Calculations on an O atom (neighbours Ga at 1.84 Å (which has 4 O), Zn at 1.94 Å (4 O), In at 2.08 Å (5 O); 3.29 Å from the defect) at an O vacancy (charge 0; the missing O was bonded to 1 In, 1 Ga and 1 Zn; nearest metals Zn at 1.6 Å, Ga at 1.8 Å, In at 2.5 Å, Zn at 2.6 Å and In at 3.1 Å) in a-InGaZnO<sub>4</sub> at a low density of 5.24 g/cm³ with r²SCAN (remark: not checked against measurements; a learned potential made the glass; with the core hole its sign may differ) yield an initial-state O 1s binding energy relative to the average for oxygen in the defect-free film of -0.19 eV and an O 1s binding energy shift without final-state effects, relative to the same atom in the absence of the defect of -0.87 eV.

Calculations on the removal of one surface atom as H2O(g) on initially clean, siloxane-terminated α-quartz SiO<sub>2</sub>(0001) surface after adsorption of 4.9 HCl molecules per nm² (1.44 nm² cell) with rev-vdW-DF2//r2SCAN+rVV10 (remark: not checked against measurements; a rebuilt layer, which a real surface needn't reach; an upper bound) yield a removal energy at the easiest site found, with any ligands taken from the surface of 0.90 eV.